## Cd2 F9 K3 Li1 (#164)
HSE06 hybrid DFT results
maximum absolute site-projected moment within Cd spheres: 0.12 Bohr magnetons
maximum absolute site-projected moment within F spheres: 0.11 Bohr magnetons

## Pd1 Pt2 Zr1 (#123)
r2SCAN meta-GGA results
zz component of the Zr electric-field-gradient tensor in its principal axis system: -2.11 ×10²¹ V/m²
EFG asymmetry parameter η at the Zr site: 0.00
magnitude of e²qQ/h at the Zr site: 8.97 MHz
highest pure quadrupole resonance frequency of zirconium: 2.69 MHz
zz component of the Pd electric-field-gradient tensor in its principal axis system: -6.84 ×10²¹ V/m²
EFG asymmetry parameter η at the Pd site: 0.00

## Bi2 Mo3 O16 Te2 (#15)
r2SCAN meta-GGA results
hull distance: 0.0 meV atom⁻¹
cohesive energy (E_coh): 4.80 eV per atom
theoretical density: 6.31 g cm⁻³
formation energy with SOC: -1.646 eV per atom

## Al5 Mg1 Sc2 (#38)
r2SCAN meta-GGA results
occupation n_3d per Sc atom: 2.2
band center ε_3d − EF of occupied Sc states: -1.87 eV
occupation n_3p per Al atom: 2.3
band center ε_3p − EF of occupied Al states: -3.36 eV

## Pt2SnBi3 (Pm)
r2SCAN+rVV10 results
free-carrier plasma energy without interband screening: 4.38 eV
minimum principal-axis bare plasma energy ħω_p,min: 3.33 eV
lowest plasmon energy: 15.63 eV
solar absorptance at zero transmittance: 38 %
fraction of daylight transmitted by a 10-nm-thick film: 14 %
spectral width of the hyperbolic regime: 0.00 eV

## Mo5 Nb1 W6 (#71)
r2SCAN meta-GGA results
Bader partial charge averaged over Nb sites: 0.75 e
Bader partial charge averaged over W sites: -0.17 e
Bader partial charge averaged over Mo sites: 0.05 e

## Al1 Pd5 Sc4 (#123)
r2SCAN meta-GGA results
free-carrier plasma energy without interband screening: 5.39 eV
minimum principal-axis bare plasma energy ħω_p,min: 3.84 eV
lowest plasmon energy: 11.37 eV
Q_LSP (−ε′/ε″) at 633 nm: 0.69
solar absorptance at zero transmittance: 37 %
fraction of daylight transmitted by a 10-nm-thick film: 50 %

## Cs1 Na1 O3 Sn1 (#63)
r2SCAN shifted to the HSE06 gap results
real part of the refractive index for E ∥ a at 589 nm: 1.80
refractive index n along [010] at λ = 589 nm: 1.80
index of refraction for c-polarized light (589 nm): 1.85

## Al1 Mn1 Pd14 (#123)
r2SCAN meta-GGA results
Bader partial charge averaged over Mn sites: 0.99 e
Bader partial charge averaged over Pd sites: -0.20 e
Bader partial charge averaged over Al sites: 1.83 e

## C12H12Cl2N2O3 (#2)
r2SCAN+rVV10 results
shortest H–N distance: 1.03 angstrom
shortest C–H distance: 1.08 angstrom
shortest C–O distance: 1.22 angstrom
nearest-neighbour spacing d(N–N): 1.29 angstrom
shortest C–N distance: 1.32 angstrom
nearest-neighbour spacing d(C–C): 1.38 angstrom

## C12H12CoN10O10S2 (#2)
r2SCAN+rVV10 results
electron effective mass mn* (density of states): 6.5 m_e
electron effective density of states (Nc) at room temperature: 4.1e+20 cm⁻³
energy distance to the next-lowest conduction band with the same spin orientation: 0.78 eV
opposite-spin CB edge relative to the overall CB minimum: 1.03 eV
mdh*: 10 m_e
300 K effective density of valence-band states NV: 8.1e+20 cm⁻³

## NiGe (C2/m)
r2SCAN meta-GGA results
free-carrier plasma energy without interband screening: 4.74 eV
minimum principal-axis bare plasma energy ħω_p,min: 3.35 eV
lowest plasmon energy: 19.04 eV
Q_LSP (−ε′/ε″) at 633 nm: 0.08
solar absorptance at zero transmittance: 42 %
fraction of daylight transmitted by a 10-nm-thick film: 27 %

## In2Te3 (C2/m)
r2SCAN+rVV10 results
stiffness coefficient c44: 0.9 GPa
stiffness coefficient c55: 5.0 GPa
stiffness coefficient c66: 6.6 GPa
stiffness coefficient c15: 1.5 GPa
stiffness coefficient c25: 1.5 GPa
stiffness coefficient c35: -2.1 GPa

## Cr1 O6 Sc1 Te1 (#163)
r2SCAN+U results
bulk-to-shear modulus ratio: 1.85
longitudinal sound velocity: 7.63 km s⁻¹
shear wave velocity: 4.28 km s⁻¹
mean acoustic wave velocity: 4.76 km s⁻¹
θ_Debye: 634 K
minimum phonon thermal conductivity: 1.8 W m-1 K-1

## Ag1 I6 Lu1 Rb2 (#225)
r2SCAN+rVV10 results
formation energy from the elements: -1.32 eV per atom

## Bi3 Si1 Zr5 (#193)
r2SCAN meta-GGA results
formation energy from the elements: -0.61 eV per atom

## Ca1 In6 Y5 (#71)
r2SCAN meta-GGA results
imaginary part of the interband dielectric function at 3 eV: 10
imaginary part of the interband dielectric function at 5 eV: 5.9

## Ag1 Cr2 Fe1 O8 (#164)
r2SCAN+U results
hull distance: 27 meV atom⁻¹
theoretical density: 4.01 g cm⁻³

## Ca1 K2 Mg1 P2 (#72)
r2SCAN+rVV10 results
energy separation between the two highest valence bands: 0.13 eV

## Ag1 Hf2 In1 (#123)
r2SCAN meta-GGA results
free-carrier plasma energy without interband screening: 4.56 eV
minimum principal-axis bare plasma energy ħω_p,min: 3.80 eV
lowest plasmon energy: 13.34 eV
Q_LSP (−ε′/ε″) at 633 nm: 0.39
solar absorptance at zero transmittance: 41 %
fraction of daylight transmitted by a 10-nm-thick film: 34 %

## NaCrAsO (Pmma)
r2SCAN meta-GGA results
plasma frequency ωp: 2.27 eV
square root of the mean-square Fermi velocity: 3.26 ×10⁵ m/s
product of electrical resistivity ρ and carrier mean free path λ: 33.6 ×10⁻¹⁶ Ω m²
ħω_p,min: 0.92 eV
max. plasma freq.: 3.07 eV
figure of merit ρλ along the optimal transport axis: 20.3 ×10⁻¹⁶ Ω m²

## double perovskite Nd2CoMnO6
r2SCAN+U results
remark: 4f levels left out
hull distance: 0.0 meV atom⁻¹
theoretical density: 7.13 g cm⁻³
net non-4f magnetic moment: 6 μB per formula unit

## CsSb4Cl13 (I-4)
r2SCAN+rVV10 results
occupation n_5p per Cs atom: 6.0
barycentre of the filled part of the Cs 5p band referenced to the valence band edge Ev: -6.17 eV
occupation n_5s per Sb atom: 1.9
barycentre of the filled part of the Sb 5s band referenced to the valence band edge Ev: -6.80 eV
occupation n_5p per Sb atom: 2.0
occupation n_3p per Cl atom: 5.4

## MnPaSeS2 (P21/m)
HSE06 hybrid DFT results
computed minimum direct band gap: 1.12 eV

## C40H16Br2N8O2 (#5)
r2SCAN+rVV10 results
shortest H–O distance: 0.98 angstrom
shortest C–H distance: 1.08 angstrom
shortest C–N distance: 1.15 angstrom
shortest C–O distance: 1.35 angstrom
nearest-neighbour spacing d(C–C): 1.37 angstrom
shortest C–Br distance: 1.90 angstrom

## Al1 La6 Zn5 (#65)
r2SCAN meta-GGA results
Bader partial charge averaged over La sites: 1.10 e
Bader partial charge averaged over Zn sites: -1.08 e
Bader partial charge averaged over Al sites: -1.23 e

## C28H24Cl2CuN16O8 (#2)
r2SCAN+rVV10 results
volume: 10.0 Å³ per atom

## Cs2 S1 Se1 (#14)
r2SCAN+rVV10 results
occupation n_5p per Cs atom: 6.0
barycentre of the filled part of the Cs 5p band referenced to the valence band edge Ev: -8.67 eV
occupation n_4p per Se atom: 4.7
barycentre of the filled part of the Se 4p band referenced to the valence band edge Ev: -1.77 eV
occupation n_3p per S atom: 4.9
barycentre of the filled part of the S 3p band referenced to the valence band edge Ev: -1.94 eV

## Ba1 Mg1 O7 Si2 Sr1 (#4)
HSE06 hybrid DFT results
computed minimum direct band gap: 6.43 eV
computed band-gap energy (incl. SOC): 6.30 eV

## F1 Mo1 O4 Sm1 (#14)
r2SCAN meta-GGA results
conduction-band effective mass: 3.40 m_e

## BaZnSn2 (Cmcm)
r2SCAN meta-GGA results
imaginary part of the interband dielectric function at 0.5 eV: 39
imaginary part of the interband dielectric function at 0.75 eV: 32
imaginary part of the interband dielectric function at 1 eV: 23
imaginary part of the interband dielectric function at 1.25 eV: 17
imaginary part of the interband dielectric function at 1.5 eV: 16
imaginary part of the interband dielectric function at 2 eV: 17

## Sr2Pd5Ge4 (Cmce)
r2SCAN meta-GGA results
formation energy from the elements: -0.71 eV per atom